Computed values

Formula; Space group; System; Theory; Remark; Result
A-type lanthanum(III) oxide; -; Hf_La–N_O, most favourable atomic arrangement for each defect charge; DFT-HSE06; not checked against measurements; "change in defect formation energy at -1.5% volumetric strain under hydrostatic deformation, charge state 0 -31 meV; change in defect formation energy at +1.5% volumetric strain under hydrostatic deformation, charge state 0 11 meV; strain-induced shift in formation energy under -2% in-plane biaxial strain on (001), charge state q = 0 -193 meV; strain-induced shift in formation energy under +2% in-plane biaxial strain on (001), charge state q = 0 130 meV; ΔE_form (-1% strain, uniaxial stress ∥ [100], q = 0, most stable orientation) -18 meV; ΔE_form (+1% strain, uniaxial stress ∥ [100], q = 0, most stable orientation) 8 meV"
SiBrN(CH3)2 on a C54 TiSi2(131) surface terminated by both Si and Ti atoms (indexed with a < b < c); -; -; rev-vdW-DF2; "a pose with a barely broken bond is lower; some starts fell apart, so it may be short-lived"; intra-adsorbate Si–Br bond length 2.53 Å
NH3-assisted hydrolysis of the Si–H bond of the silicon cluster model SiH2(SiH3)-H in aqueous solution; -; 3 extra explicit H2O, [etchant] = 1 M, associative pathway; B3LYP-D4/C-PCM; this method missed its lab check; Gibbs free energy increase at 25 °C between the two points that define the ωB97M-V barrier 98.4 kJ mol⁻¹
aqueous cleavage of the Si-O bond of Si(OH)F2-OH by HF2⁻ with NH4⁺; -; 3 additional explicit water molecules, 1 M preassociated etchant, associative pathway; DLPNO-CCSD(T)/CBS//B3LYP-D4 plus ωB97M-V/SMD solvation; this method missed its lab check; "relative Gibbs energy of the pre-reactive complex (25 °C, separated reactants as zero) 13.1 kJ mol⁻¹; Gibbs free energy of the first transition state (Si-F bond formation and H transfer) relative to the separated reactants at 25 °C 30.3 kJ mol⁻¹; free energy of intermediate 1 (adduct) at 25 °C with respect to the separated reactants -3.6 kJ mol⁻¹; Gibbs free energy change from the separated reactants to the second intermediate, an adduct, at 25 °C 16.1 kJ mol⁻¹; G(TS3, Si-O breaking) − ΣG(isolated reactants) at 25 °C 26.6 kJ mol⁻¹; free energy of the product complex with respect to the isolated reactants at 25 °C -24.0 kJ mol⁻¹"
non-crystalline In-Zn oxide of metal composition In:Zn = 2:1; -; "In atom (bonded to 5 O; to 6 O without the defect; 2.35 Å from the defect) at an O vacancy (charge +2; the missing O was bonded to 4 In; nearest metals In at 2.3 Å, In at 2.4 Å, In at 2.5 Å, In at 2.8 Å and Zn at 3.4 Å)"; LAK on r²SCAN geometries; "such values missed their lab check, which had only other elements; a learned potential made the glass"; ¹¹⁵In quadrupolar coupling constant C_Q -202 MHz
the reaction SiH3Cl* → SiH3* + Cl* on Si-terminated TaSi2(10-12) precovered with 6.5 I per nm²; -; 1.53 nm² cell; RPBE//rev-vdW-DF2; "the surface itself rearranges; the layer rearranges into a higher form than its reference, and a lower one may exist; an adsorbed state may be short-lived; the barrier may be far too high, as the path may not begin at the reactant's lowest pose; the search may have missed a lower arrangement of the layer"; E_TS − E(separately adsorbed products) 0.72 eV
Al,Ta-codoped polar orthorhombic HfO2 (Pca2₁) with 6.25% Al and 6.25% Ta on the cation sites; -; ε_xx = ε_yy = 0% referred to the polar phase's (001) plane, this phase's own lowest-energy orientation, one SQS realization, Hf28Al2Ta2O64; DFT-r2SCAN; not checked against measurements; energy relative to the polar o-phase (Pca2_1) film 0.0 meV per formula unit
C_O + H near the interface of amorphous HfO2 on amorphous InGa3Zn2O8; -; 0.1 Å into the a-HfO2 from interface 1; DFT-r2SCAN; "one site in one model; the passivant doesn't stay bonded at the defect; this method missed its lab check"; "length of the O-H bond, charge +7 0.982 Å; harmonic wavenumber of the O-H stretching vibration for charge state +7 3361 1/cm; anharmonic O-H stretch LVM frequency, charge state +7 3057 1/cm; harmonic O-D bond-stretching wavenumber, charge state q = +7 2447 1/cm; ν_anh(O-D), charge +7 2288 1/cm"
β-Ga2O3; C2/m; Bi on Ga's site, charge +1, spin 1/2, on the Ga site with 6 O at a mean 2.00 Å, about Cs symmetry; DD-PBE0 on HSE06 geometries; -; "total bismuth spin population 0.22 electrons; total gallium spin population 0.02 electrons; total oxygen spin population 0.76 electrons"
Si(100)-(2×1), with one Cl on each dimer atom; -; "etch step (*Si)2SiCl2 + Br(g) → (*Si)SiBrCl2 + *Si• (Br• breaking the Si-Si back bond; once the site has reacted with 1 Cl2), 1.18 nm² cell"; transition-state theory on RPBE//r²SCAN+rVV10; "r2SCAN+rVV10 missed its lab check on barriers; includes the strain of a crowded layer; semilocal DFT tends to lower or remove radicals' barriers; the path was followed in a higher electronic state; without the halogen atom's spin-orbit coupling"; "log10 of the rate per empty site in s⁻¹ for gas-phase reactant at 1 Torr crossing the barrier at 25 °C -4.1; log10 of the rate per empty site in s⁻¹ for gas-phase reactant at 1 Torr crossing the barrier at 250 °C -0.7; log10 of the rate per empty site in s⁻¹ for gas-phase reactant at 1 Torr crossing the barrier at 600 °C 1.1"
aluminum nitride (AlN); P63mc, no. 186; Sn substituting for Al at an a-type threading edge dislocation (TED), Burgers vector 1/3⟨11-20⟩, line along [0001], glide plane (1-100), core structure: 4 ring, one defect per 10.0 Å of line; DFT-r2SCAN; -; "shortest bond length of Sn at the dislocation core in the -1 charge state 2.09 Å; Löwdin charge on Sn at the dislocation core in charge state -1 0.96 e; lowest-energy site to core center distance (q = -1) 2.4 Å; excess Voronoi cell volume in the defect-free core at its preferred segregation site (charge state -1) 12.4 %"
AlH2(Me-amd) adsorbed on Al-terminated NiAl(100); -; Me-amd: N,N'-dimethylacetamidinate; detailed balance with unit sticking on optB88-vdW//rev-vdW-DF2; the same calculation in rev-vdW-DF2 missed its lab check on binding energies; "log10 of the thermal desorption rate constant k_des in s⁻¹ at 200 °C -18.4; log10 of the thermal desorption rate constant k_des in s⁻¹ at 300 °C -11.5; log10 of the thermal desorption rate constant k_des in s⁻¹ at 400 °C -6.7"
AlN with dual cation substitution by Be (8.33%) and Ge (8.33%) in the layered-hexagonal (h-BN-type) phase, layers held planar; -; fully relaxed, single Al40Be4Ge4N48 SQS; DFT-PBEsol; not checked against measurements; "unit-cell parameter a 3.262 Å; lattice constant c 4.218 Å"
Ru(10-10) with 1.1 Cl/nm² on the terrace; -; etch step *RuCl3 + *Cl → RuCl4(g) (the Ru is an adatom, and takes Cl from the terrace), 0.92 nm² surface cell; r²SCAN+rVV10; r2SCAN+rVV10's magnetism here may be an artefact; ZPE correction to E_a -0.01 eV
Si-Ge bond oxidation of the SiGe model cluster SiH2(GeH3)-GeH3 by aqueous peroxyacetic acid/HF; -; 3 more H2O in the explicit shell, preassociated etchant at 1 mol/L, alternative to the lowest route, oxidation via several elementary steps; ωB97M-V/SMD//B3LYP-D4; "this method missed its lab check; rough, as a constrained structure stands in for a saddle; ωB97M-V's barriers for Ge and SiGe are far above those from measured etch rates"; Δ‡G at 25 °C (greatest increase from the reactants or any preceding local minimum) 119.2 kJ mol⁻¹
single tin adatom at a close-packed step of Cu(100); -; -; r²SCAN+rVV10; -; step attachment energy at the ascending step edge, relative to the terrace (negative if bound to the step) -0.440 eV